Simulation summary

crystal, symmetry, method, remark, energy of mixing from YS and ScS in the Fm-3m structure [meV/atom]
YScS2, "P4/mmm, #123", DFT (r2SCAN), doubtful: it includes the strain energy of another functional's geometry, 39.19